- MgCdZnO<sub>3</sub> (space group P3m1), -1% equibiaxial strain in (0001): LDA (VWN) directional harmonic mean hole mass ⟨1/m<sub>h</sub>*⟩⁻¹ 1.107 mₑ
- CdMnS2 (space group Cm), -0.8% uniaxial strain along [010]: PET-OMat-S (machine-learned potential) strain energy E<sub>s</sub> 0.198 meV atom⁻¹, applied uniaxial stress (σ > 0 for tension) -0.345 GPa
- CuGaCr2Se6 (space group R3), +0.5% uniaxial strain along [0001]: LDA average DOS within approximately ±0.2 eV of the Fermi level 0.351 states/eV per atom, spin polarisation in the vicinity of the Fermi level 49.08 %, maximum local spin moment 2.302 Bohr magnetons
- Sc2Ti2O7 (space group C2/m), -0.75% uniaxial strain along [100]: r²SCAN (remark: doubtful) directional harmonic mean hole mass ⟨1/m<sub>h</sub>*⟩⁻¹ 1.336 mₑ
- SnC (space group P63mc): PET-OMat-S (machine-learned potential) atomic volume 16.4 Å3/atom
- periclase (MgO): r²SCAN B<sub>0</sub> 171 GPa [experiment: bulk modulus = 163 GPa (300 K, adiabatic)]
- TiCu<sub>2</sub>Al (space group P4mm): PET-OMat-S (machine-learned potential) lowest optical phonon frequency at Γ (imaginary shown as negative) 170.2 cm-1
- MgCd2Zn3O6 (space group C222): SevenNet-0 (machine-learned potential) lowest optical phonon frequency at Γ (imaginary shown as negative) 81.23 cm-1
- In<sub>2</sub>SbAsSe<sub>3</sub>Te<sub>3</sub>, 2D form: GGA-PBEsol avg. NN distance r<sub>NN</sub> 2.721 Å, thickness d from the bottommost to the topmost atom 6.870 Å, unit cell dimension a 4.087 Å, length of lattice vector b 7.023 Å, mean distance d<sub>avg</sub> of the 4 nearest atoms from the In site 2.806 Å
- BiSc<sub>2</sub>InN<sub>4</sub> (space group P4/mmm): GGA-PBEsol B<sub>0</sub> 169 GPa
- Y<sub>3</sub>Rh<sub>2</sub>CoGa<sub>8</sub> (space group Immm): GGA-PBE maximum local spin moment 0.570 Bohr magnetons
- Hf2SrBaO6 (space group P4/mmm), -1% uniaxial strain along [110]: GGA-PBE (remark: doubtful: the cells may differ in a second way, such as a distortion that only some of them made, so their differences needn't come from the stated change) average electron effective mass 0.50 mₑ
- MoSSe (space group P-6m2), +1% equibiaxial strain in (0001): PBE+D3(BJ) atomic volume 18.7 Å3/atom
- HfAgGa2 (space group P4/mmm), -3% biaxial strain in the (001) plane: r²SCAN strain perpendicular to the (001) plane 2.877 %
- SiGe (space group Imm2): PET-OMAD-S (machine-learned potential) atomic volume 21.2 Å3/atom
- Ta<sub>2</sub>Nb<sub>4</sub>S<sub>15</sub> (space group Cm): rSCAN (remark: doubtful: it includes the strain energy of another functional's geometry) E<sub>f</sub> -0.83 eV atom⁻¹